First-principles data

rev-vdW-DF2 gives the dissociation step *Ir(C₂H₄)(CO)₃ → *Ir(CO)₃ + *C₂H₄ on the (111) facet of Ir (remark: an earlier saddle may be higher) an Ir-C bond length in the transition state (breaking bond) of 2.91 Å, a magnitude of the imaginary frequency at the transition state in the rigid-slab approximation of 162 cm-1, a net charge on the adsorbate at the saddle point (Bader partitioning) of -0.41 e and a ΔE_ZPE‡ for the forward reaction of -0.12 eV.